Calculated properties

When the (1 1 2) facet of β-HgCrO4 (on: cation) is calculated with r2SCAN+U, the energy of adsorption of H2O at a metal or metalloid ion site is -0.55 eV, the energy of adsorption of NH3 at a metal or metalloid ion site is -1.11 eV and the adsorption energy difference (H2O minus NH3) at a metal or metalloid cation site is 0.57 eV.

When the (010) surface of HgMoO4 (P2/c) (on: cation) is calculated with r2SCAN+U, the energy of adsorption of H2O at a metal or metalloid ion site is -0.72 eV, the energy of adsorption of NH3 at a metal or metalloid ion site is -1.13 eV and the adsorption energy difference (H2O minus NH3) at a metal or metalloid cation site is 0.41 eV.

We ran r2SCAN+U on the (0 0 1) facet of LaMn2AuTe2O12 (C2/c) and found that its energy of adsorption of H2O at a metal or metalloid ion site is -1.24 eV, its energy of adsorption of NH3 at a metal or metalloid ion site is -1.97 eV and its adsorption energy difference (H2O minus NH3) at a metal or metalloid cation site is 0.73 eV.

We ran r2SCAN+U on the (1 0 1) facet of GaIrV2O8 (C2/m) (on: cation) and found that its energy of adsorption of H2O at a metal or metalloid ion site is -1.92 eV, its energy of adsorption of NH3 at a metal or metalloid ion site is -2.64 eV and its adsorption energy difference (H2O minus NH3) at a metal or metalloid cation site is 0.71 eV.

When the (0 0 1) facet of Ba3Cu2O5 (Immm) is calculated with r²SCAN, the energy of adsorption of H2O at a metal or metalloid ion site is -1.09 eV, the energy of adsorption of CO at a metal or metalloid ion site is -0.30 eV and the adsorption energy difference (CO minus H2O) at a metal or metalloid cation site is 0.79 eV.

When the (11-20) facet of WO3 (R3) (on: cation) is calculated with r2SCAN+U, the energy of adsorption of H2O at a metal or metalloid ion site is -1.60 eV, the energy of adsorption of NH3 at a metal or metalloid ion site is -2.09 eV and the adsorption energy difference (H2O minus NH3) at a metal or metalloid cation site is 0.48 eV.

We ran r2SCAN+U on the (0001) facet of HgMnTeO6 (P312) (on: cation) and found that its energy of adsorption of H2O at a metal or metalloid ion site is -1.12 eV, its energy of adsorption of NH3 at a metal or metalloid ion site is -1.64 eV and its adsorption energy difference (H2O minus NH3) at a metal or metalloid cation site is 0.52 eV.

When the (1 0 0) facet of TiO2 (C2/m) (on: cation) is calculated with r2SCAN+U, the energy of adsorption of H2O at a metal or metalloid ion site is -0.79 eV, the energy of adsorption of NH3 at a metal or metalloid ion site is -1.03 eV and the adsorption energy difference (H2O minus NH3) at a metal or metalloid cation site is 0.25 eV.

When the (2 1 3) facet of Ni17Rh2O20 (P-1) (on: cation) is calculated with r2SCAN+U, the energy of adsorption of H2O at a metal or metalloid ion site is -1.25 eV and the energy of adsorption of NH3 at a metal or metalloid ion site is -1.70 eV.

We ran r²SCAN on the (1 3 2) facet of Ce7Y2Pt2Pa2O24 (Imm2) (remark: with the H2O split) and found that its energy of adsorption of H2O at a metal or metalloid ion site is -1.97 eV and its adsorption energy difference (H2O minus NH3) at a metal or metalloid cation site is 0.42 eV.

We ran r2SCAN+U on the (1 1 -4) facet of CuFeMo2O8 (C2/c) (on: cation) and found that its energy of adsorption of H2O at a metal or metalloid ion site is -1.03 eV, its energy of adsorption of NH3 at a metal or metalloid ion site is -1.31 eV and its adsorption energy difference (H2O minus NH3) at a metal or metalloid cation site is 0.28 eV.

We ran r²SCAN on the (1 1 2) facet of In4HfRu(BO3)6 (P-1) (on: cation) (remark: with the H2O split) and found that its energy of adsorption of H2O at a metal or metalloid ion site is -1.80 eV and its adsorption energy difference (CO minus H2O) at a metal or metalloid cation site is -1.23 eV.